- Hg₄Ag₅ in I4/mmm, no. 139: SevenNet-0 (machine-learned potential) Voigt–Reuss–Hill shear modulus 4.47 GPa, Young's modulus E in the Hill approximation 13.08 GPa, C11 66.87 GPa, C12 63.68 GPa, C13 56.65 GPa, C33 72.05 GPa
- Heusler ZrCo₂Al, on the lattice of ZrCo2Ga: PET-OMat-S (machine-learned potential) Voigt–Reuss–Hill shear modulus 76.00 GPa, Young's modulus E in the Hill approximation 196.0 GPa, C11 245.3 GPa, C12 110.4 GPa, C44 82.27 GPa, ν (Hill average) 0.290
- TaAg₃Al₂ in P6₃/mmc, no. 194: EAM (force field) (remark: doubtful: it relaxed to a cell whose proportions differ from the given one's by over 8%) Voigt–Reuss–Hill shear modulus 21.80 GPa, Young's modulus E in the Hill approximation 60.53 GPa, C11 137.9 GPa, C12 83.80 GPa, C13 49.32 GPa, C33 174.0 GPa
- Ti₅Mo₃C₂N₂ in C2, no. 5: PET-MAD-S 1.6 (machine-learned potential) Voigt–Reuss–Hill shear modulus 95.78 GPa, Young's modulus E in the Hill approximation 246.8 GPa, ν (Hill average) 0.288, longitudinal wave velocity of the polycrystalline aggregate 7.101 km s⁻¹, polycrystalline transverse sound velocity 3.873 km s⁻¹, θ_D from the mean sound velocity 553.4 K
- Co₃Ag₃Cu in Cm, no. 8: EAM (force field) Voigt–Reuss–Hill shear modulus 35.68 GPa, Young's modulus E in the Hill approximation 98.51 GPa, ν (Hill average) 0.380, longitudinal wave velocity of the polycrystalline aggregate 4.400 km s⁻¹, polycrystalline transverse sound velocity 1.934 km s⁻¹, θ_D from the mean sound velocity 269.6 K
- ordered Mg₀.₅Cd₀.₅CoO₂ in Cmmm, no. 65: PET-OMat-S (machine-learned potential) Voigt–Reuss–Hill shear modulus 61.84 GPa, Young's modulus E in the Hill approximation 163.3 GPa, ν (Hill average) 0.320, longitudinal wave velocity of the polycrystalline aggregate 6.172 km s⁻¹, polycrystalline transverse sound velocity 3.175 km s⁻¹, θ_D from the mean sound velocity 479.2 K
- GaSbO₄ in Pnc2, no. 30: DFT-PBEsol Voigt–Reuss–Hill shear modulus 95.42 GPa, Young's modulus E in the Hill approximation 246.7 GPa, ν (Hill average) 0.293, longitudinal wave velocity of the polycrystalline aggregate 7.016 km s⁻¹, polycrystalline transverse sound velocity 3.799 km s⁻¹
- NbMnAl in P63/mmc: DFT-r2SCAN (remark: doubtful) Voigt–Reuss–Hill shear modulus 70.45 GPa, Young's modulus E in the Hill approximation 177.9 GPa, C11 253.6 GPa, C12 87.94 GPa, C13 56.19 GPa, C33 222.5 GPa
- FeCo₁₅Ni₄ in P4/mmm, no. 123: MEAM (force field) Voigt–Reuss–Hill shear modulus 94.49 GPa, Young's modulus E in the Hill approximation 246.5 GPa, C11 300.4 GPa, C12 166.6 GPa, C13 164.1 GPa, C33 301.4 GPa
- ReFe4Co4Ni in P4mm: SevenNet-l3i5 (machine-learned potential) (remark: doubtful: it relaxed to a cell whose proportions differ from the given one's by over 8%) Voigt–Reuss–Hill shear modulus 86.80 GPa, Young's modulus E in the Hill approximation 231.8 GPa, C11 385.0 GPa, C12 126.0 GPa, C13 206.6 GPa, C33 265.3 GPa
- MgMn₄S₃Se₂ in R3m, no. 160, on the lattice of MgCd4S3Se2: DFT-r2SCAN Voigt–Reuss–Hill shear modulus 19.11 GPa, Young's modulus E in the Hill approximation 49.35 GPa, C11 69.00 GPa, C12 26.43 GPa, C13 22.13 GPa, C33 75.16 GPa
- ordered TiTa₁.₅Nb₁.₅ in Immm, no. 71: SevenNet-0 (machine-learned potential) Voigt–Reuss–Hill shear modulus 7.30 GPa, Young's modulus E in the Hill approximation 21.57 GPa, ν (Hill average) 0.478, longitudinal wave velocity of the polycrystalline aggregate 4.002 km s⁻¹, polycrystalline transverse sound velocity 0.829 km s⁻¹, θ_D from the mean sound velocity 107.8 K
- ordered BeGeP₀.₅Sb₀.₅As in Pm, no. 6, P1 order with 50% unlike pairs: MACE-MPA-0 (machine-learned potential) Voigt–Reuss–Hill shear modulus 35.83 GPa, Young's modulus E in the Hill approximation 92.19 GPa, maximum phonon frequency at Γ (simulation cell) 518.9 1/cm, ν (Hill average) 0.287, longitudinal wave velocity of the polycrystalline aggregate 5.074 km s⁻¹, polycrystalline transverse sound velocity 2.775 km s⁻¹
- InGa6P3Sb4 in R3m: PET-OMat-S (machine-learned potential) Voigt–Reuss–Hill shear modulus 27.85 GPa, Young's modulus E in the Hill approximation 70.56 GPa, C11 87.07 GPa, C12 31.17 GPa, C13 27.84 GPa, C33 107.1 GPa
- WZn₆ in Fm3̄m, no. 225: PET-OMAD-S (machine-learned potential) Voigt–Reuss–Hill shear modulus 53.99 GPa, Young's modulus E in the Hill approximation 139.1 GPa, C11 157.3 GPa, C12 85.49 GPa, C44 71.00 GPa, ν (Hill average) 0.288
- 1T-ZrS₂: r2SCAN+D3(BJ) Voigt–Reuss–Hill shear modulus 26.15 GPa, Young's modulus E in the Hill approximation 63.92 GPa, C11 143.7 GPa, C12 28.43 GPa, C13 8.63 GPa
- ordered In₁.₂₅Ga₀.₂₅Al₀.₅NAs in Pm, no. 6: PET-MAD-S 1.6 (machine-learned potential) Voigt–Reuss–Hill shear modulus 39.10 GPa, Young's modulus E in the Hill approximation 102.1 GPa, ν (Hill average) 0.306, Vickers hardness predicted by an empirical model 5.904 GPa, longitudinal wave velocity of the polycrystalline aggregate 4.993 km s⁻¹, polycrystalline transverse sound velocity 2.640 km s⁻¹
- NiPd₂Sn₄ in Cm, no. 8: MACE-MPA-0 (machine-learned potential) Voigt–Reuss–Hill shear modulus 32.10 GPa, Young's modulus E in the Hill approximation 85.94 GPa, ν (Hill average) 0.339, longitudinal wave velocity of the polycrystalline aggregate 3.886 km s⁻¹, polycrystalline transverse sound velocity 1.919 km s⁻¹, θ_D from the mean sound velocity 235.1 K
- Cu₆TaVTe₈ in P4̄m2, no. 115: MACE-MPA-0 (machine-learned potential) Voigt–Reuss–Hill shear modulus 20.37 GPa, Young's modulus E in the Hill approximation 49.43 GPa, C11 56.62 GPa, C12 13.14 GPa, C13 16.31 GPa, C33 53.63 GPa
- Ni₄In₃Sn₃Sb₂ in R3m, no. 160: MACE-MPA-0 (machine-learned potential) Voigt–Reuss–Hill shear modulus 29.06 GPa, Young's modulus E in the Hill approximation 77.01 GPa, C11 108.6 GPa, C12 51.50 GPa, C13 58.71 GPa, C33 105.9 GPa
- Fe5GaAl2 in P4/mmm: PET-OMat-S (machine-learned potential) Voigt–Reuss–Hill shear modulus 59.73 GPa, Young's modulus E in the Hill approximation 146.3 GPa, maximum phonon frequency at Γ (simulation cell) 381.0 1/cm, E − E(I4/mmm ordering) 1.463 meV per atom, ν (Hill average) 0.225
- Hf₂TiRu in P4/mmm, no. 123: MACE-MPA-0 (machine-learned potential) Voigt–Reuss–Hill shear modulus 53.43 GPa, Young's modulus E in the Hill approximation 142.6 GPa, C11 232.1 GPa, C12 84.60 GPa, C13 106.6 GPa, C33 228.7 GPa
- ZrW₃ in Immm, no. 71: PET-OMAD-S (machine-learned potential) Voigt–Reuss–Hill shear modulus 78.58 GPa, Young's modulus E in the Hill approximation 210.5 GPa, ν (Hill average) 0.340, longitudinal wave velocity of the polycrystalline aggregate 4.514 km s⁻¹, polycrystalline transverse sound velocity 2.224 km s⁻¹, θ_D from the mean sound velocity 290.3 K
- TaCoNiAl₅ in Pmm2, no. 25, on the lattice of TaNbNiAl5: MACE-MPA-0 (machine-learned potential) Voigt–Reuss–Hill shear modulus 51.04 GPa, Young's modulus E in the Hill approximation 129.2 GPa, ν (Hill average) 0.265, longitudinal wave velocity of the polycrystalline aggregate 5.206 km s⁻¹, polycrystalline transverse sound velocity 2.943 km s⁻¹, θ_D from the mean sound velocity 392.8 K
- InGa3Se4Te2 in Cm: PET-OMAD-S+D3(BJ) (machine-learned potential) Voigt–Reuss–Hill shear modulus 20.99 GPa, Young's modulus E in the Hill approximation 52.51 GPa, ν (Hill average) 0.251, longitudinal wave velocity of the polycrystalline aggregate 3.320 km s⁻¹, polycrystalline transverse sound velocity 1.915 km s⁻¹, θ_D from the mean sound velocity 213.8 K
- Li₃TaS₃Te in R3m, no. 160: MACE-MPA-0 (machine-learned potential) Voigt–Reuss–Hill shear modulus 7.65 GPa, Young's modulus E in the Hill approximation 19.38 GPa, C11 26.53 GPa, C12 9.15 GPa, C13 9.30 GPa, C33 17.79 GPa
- Nb₄Cu₃Rh in Pmmm, no. 47: PET-OMat-S (machine-learned potential) Voigt–Reuss–Hill shear modulus 53.49 GPa, Young's modulus E in the Hill approximation 145.2 GPa, ν (Hill average) 0.357, longitudinal wave velocity of the polycrystalline aggregate 5.180 km s⁻¹, polycrystalline transverse sound velocity 2.440 km s⁻¹, θ_D from the mean sound velocity 328.8 K
- BaLa5Te8 in I-4: SevenNet-0 (machine-learned potential) Voigt–Reuss–Hill shear modulus 16.72 GPa, Young's modulus E in the Hill approximation 44.40 GPa, C11 73.04 GPa, C12 26.27 GPa, C13 27.08 GPa, C33 81.17 GPa
- ordered Mo₀.₂₅W₀.₇₅S₁.₇₅Te₀.₂₅ in P3m1, no. 156: GFN1-xTB (tight binding) (remark: doubtful: it relaxed to a cell whose proportions differ from the given one's by over 8%) Voigt–Reuss–Hill shear modulus 38.92 GPa, Young's modulus E in the Hill approximation 97.57 GPa, C11 200.5 GPa, C12 27.60 GPa, C13 16.30 GPa
- SrY₄Te₅ in R3̄m, no. 166: PET-OMat-S (machine-learned potential) Voigt–Reuss–Hill shear modulus 19.86 GPa, Young's modulus E in the Hill approximation 52.84 GPa, C11 78.58 GPa, C12 32.45 GPa, C13 45.03 GPa, C33 65.55 GPa
- SnSe₂ in R3̄m, no. 166: r2SCAN+D3(BJ) Voigt–Reuss–Hill shear modulus 18.43 GPa, Young's modulus E in the Hill approximation 46.11 GPa, C11 111.1 GPa, C12 27.24 GPa, C13 10.85 GPa
- IrCu₃Al₆ in P3m1, no. 156: PET-OMat-S (machine-learned potential) Voigt–Reuss–Hill shear modulus 62.19 GPa, Young's modulus E in the Hill approximation 157.9 GPa, C11 193.7 GPa, C12 84.06 GPa, C13 52.69 GPa, C33 262.6 GPa